Calculated properties

We ran r2SCAN on the Zr3O(10-10) surface in #167 and found that its workfunction is 3.08 eV. We ran r2SCAN+rVV10 on Ca3Ti2O7 in #36 and found that its net magnetization is 0.00 μB/atom. We ran a photodiode's simulation (drift-diffusion, with HSE06's gap and AMSET on r2SCAN's bands) on AgZn2AlTe4 in #121 and found that its photodiode cut-off frequency is 14.65 GHz, its bandwidth-efficiency product is 14.65 GHz, its saturation photocurrent per unit area is 657.5 A/cm² and its quantum efficiency under 355 nm illumination is 100 %. We ran r2SCAN+rVV10 on the BaZr(AsO4)2(101) surface in #12 and found that its surface energy σ is 0.73 J m⁻². We ran G₀W₀@r2SCAN on LiAu2Ga2 in P-3m1 and found that its G0W0 quasiparticle lifetime of electrons 2 eV above the Fermi level is 14.1 fs, its mean free path for inelastic scattering of 2 eV electrons at the G0W0 level is 12.7 nm, its mean free path for inelastic scattering of 5 eV electrons at the G0W0 level is 2.7 nm, its τh at 2 eV (G₀W₀) is 9.0 fs and its hole IMFP at 2 eV (G0W0) is 8.6 nm. We ran r2SCAN on Hf2AsO2 in #139 and found that its bulk modulus B0 is 180 GPa. We ran r2SCAN on the ordered PdIn0.5Ga0.5(11-23) surface in #194 and found that its surface energy σ is 1.33 J m⁻². When ThHg6 in P4/mmm is calculated with r2SCAN, the formation energy from the elements is -0.17 eV/atom. When La2SnSe in #141 is calculated with Boltzmann equation in the hybrid HSE06 (remark: without scattering by electrons; metallic, and in good metals electrons carry most of the heat; the lattice part leaves out scattering by electrons, so may be too high), the HSE06 Boltzmann-transport lattice thermal conductivity anisotropy (highest/lowest direction) at room temperature is 1.31, the LTC in the most thermally resistive direction at room temperature from the phonon Boltzmann equation at the HSE06 level is 8.16 W/(m K) and the κl,avg (HSE06, T = 300 K) is 9.85 W/(m K). We ran the Boltzmann equation for a metal (r2SCAN, scaled by Ziman's formula, with PBEsol's spin-orbit correction) on ReSi in #198 and found that its r2SCAN Ziman electron-phonon resistivity at 77 K, SOC-corrected where applicable is 16.49 uOhm cm. We ran r2SCAN on ordered Hf0.75Zr0.25O2 in #3 and found that its bulk modulus B0 is 182 GPa. When InZr2S4 in #10 is calculated with r2SCAN+rVV10, the shear modulus μ is 20 GPa and the Young's modulus is 52 GPa. We ran HSE06 on MgB4 in #62 and found that its net magnetization is 0.00 μB/atom. When orthorhombic PdGe is calculated with PBEsol, the calculated density is 9.40 g cm⁻³, the decomposition energy ΔEd (compound minus competing phases) is -66 meV per atom and the density of states at the Fermi level is 0.26 per eV per atom. We ran r2SCAN+rVV10 on GaSnSb in #107 and found that its average volume per atom is 24.8 Å3/atom. We ran Boltzmann equation in r2SCAN+rVV10 on CdZn2Te3 in #44 (temperature: 300) and found that its directionally averaged lattice thermal conductivity κL at room temperature from the r2SCAN phonon BTE is 7.01 W/(m K), its lowest principal lattice thermal conductivity at room temperature from the phonon Boltzmann equation with r2SCAN force constants is 6.53 W/(m K), its lattice thermal conductivity anisotropy ratio κ_max/κ_min at room temperature (BTE, r2SCAN) is 1.15, its r2SCAN Boltzmann-equation mean phonon linewidth relative to frequency at room temperature is 1.27 % and its wave-like tunneling fraction of the lattice thermal conductivity at room temperature from the Boltzmann transport equation with r2SCAN is 1.08 %. When the (0001) surface of Sc6Sn2O in P-3m1 is calculated with r2SCAN, the surface energy σ is 1.08 J m⁻². We ran HSE06 on ordered Sr0.5Ca0.5Cl2 in #88 and found that its calculated direct band gap is 6.55 eV. When Ag2ZnSiTe4 in I-4 (temperature: 300, mass of: Si, mass: 118.7) is calculated with Boltzmann equation in r2SCAN, with Si's mass set to 118.7, the r2SCAN Boltzmann-transport lattice thermal conductivity κ_lat at room temperature, averaged over x, y and z, with the mass of one element artificially changed is 1.34 W/(m K), the lattice thermal conductivity along the most conductive direction at room temperature (BTE, r2SCAN, atomic mass of one element changed) is 1.36 W/(m K), the lattice thermal conductivity along the least conductive direction at room temperature (BTE, r2SCAN, one element's atomic mass modified) is 1.31 W/(m K), the κ_lat anisotropy ratio (max/min) at room temperature from the r2SCAN phonon BTE with mass substitution on a single element is 1.04, the orientationally averaged lattice thermal conductivity κl at room temperature with monoisotopic elements and mass substitution on one species (Peierls–Boltzmann equation, r2SCAN) is 1.35 W/(m K) and the mean relative phonon linewidth at room temperature (BTE, r2SCAN, one element's mass changed) is 3.87 %. When Sr7W4O19 in #12 is calculated with a calculation of effective masses (r2SCAN on HSE06's structure, without spin-orbit coupling), the magnitude of the exchange splitting of the conduction band edge is 0.00 eV, the energy separation to the next conduction band at the CBM is 0.09 eV, the minimum energy spacing between the highest and second-highest valence bands near the band edge is 0.00 eV, the hole effective mass in the lightest direction is 9.06 m0, the mh* along the heaviest direction is 17.01 m0 and the energy separation between the VBM and the opposite-spin valence band edge is 0.00 eV. We ran r2SCAN on the Cr8O21(001) surface in #1 (remark: may be polar) and found that its surface energy σ is 0.34 J m⁻². We ran r2SCAN on KCo2P2 in #139 and found that its formation energy from the elements is -0.58 eV/atom. When AgHg2GaSe4 in #8 is calculated with r2SCAN+rVV10, the calculated density is 6.98 g cm⁻³, the decomposition energy ΔEd (compound minus competing phases) is 53 meV per atom and the cohesive energy per atom is 2.64 eV/atom. We ran r2SCAN+rVV10 on InGeTe3 in #162 and found that its energy separation to the next conduction band at the CBM is 0.08 eV, its minimum energy spacing between the highest and second-highest valence bands near the band edge is 0.00 eV, its hole effective mass in the lightest direction is 0.43 m0, its mh* along the heaviest direction is 0.79 m0, its energy separation between the VBM and the opposite-spin valence band edge is 0.00 eV and its vertical energy spacing from the valence band edge to the next band below is 0.00 eV. When the In3Sb2Te(103) surface in #71 is calculated with r2SCAN+rVV10, the workfunction is 4.58 eV. When V2P in Pnma is calculated with r2SCAN, the 1/α at 30.4 nm (TDDFT) is 29.2 nm, the 1/α at 58.4 nm (TDDFT) is 9.2 nm, the R(30.4 nm) from TDDFT is 0.21 % and the R(58.4 nm) from TDDFT is 36.9 %. We ran Boltzmann equation in PET-MAD, on a structure that the potential relaxed and DFT didn't on In2Ga2As3P in C2 (temperature: 300) and found that its wave-like tunneling fraction of κL at room temperature from the Boltzmann transport equation with a machine learning potential is 0.40 %, its Γ_4ph/Γ_total of heat-carrying modes (300 K, BTE, ML potential) is 8.8 %, its Λ at κ_cum/κL = 0.5 (MLP-based phonon BTE, 300 K) is 286.7 nm, its κ_lat (a axis, 300 K, MLIP-BTE) is 16.66 W/(m K), its bb component of the lattice thermal conductivity tensor at room temperature (BTE with MLIP force constants) is 17.06 W/(m K) and its lattice thermal conductivity κL in the c direction at room temperature from the phonon BTE with a machine learning interatomic potential is 17.59 W/(m K). We ran HSE06+D3 on SrBiO2Br in #63 and found that its calculated band gap is 4.28 eV. We ran Boltzmann equation in the hybrid HSE06 on Cd(VO)2(PO4)2 in Fdd2 and found that its coherence (tunnelling) conductivity normalised to total κL at room temperature (HSE06 + BTE) is 46.89 % and its phonon ⟨Γ/ω⟩ at room temperature (HSE06, BTE) is 5.52 %. We ran Boltzmann equation in r2SCAN on Sm2TlTe in #63 (remark: without scattering by electrons; metallic, and in good metals electrons carry most of the heat; the lattice part leaves out scattering by electrons, so may be too high) and found that its lattice thermal conductivity anisotropy ratio κ_max/κ_min at room temperature (BTE, r2SCAN) is 2.24, its lowest directional κL at room temperature (r2SCAN) is 3.34 W/(m K) and its directionally averaged lattice thermal conductivity κL at room temperature from the r2SCAN phonon BTE is 5.99 W/(m K). We ran r2SCAN+U on trirutile-type Li2MoF6 (remark: the magnetic order is undecided) and found that its maximum atomic magnetic moment μ_max is 1.11 μB, its magnetisation μ0M is 0.23 T and its energy of the lowest non-ferromagnetic order relative to the ferromagnetic state is 0.0 meV per magnetic atom. When GaAl2N3 in #8 (temperature: 300) is calculated with Boltzmann equation in the hybrid HSE06, the average lattice thermal conductivity at room temperature from the Boltzmann transport equation (HSE06) is 129.16 W/(m K), the LTC in the most thermally resistive direction at room temperature from the phonon Boltzmann equation at the HSE06 level is 104.59 W/(m K), the HSE06 Boltzmann-transport lattice thermal conductivity anisotropy (highest/lowest direction) at room temperature is 1.48, the phonon ⟨Γ/ω⟩ at room temperature (HSE06, BTE) is 0.27 % and the coherence (tunnelling) conductivity normalised to total κL at room temperature (HSE06 + BTE) is 0.10 %.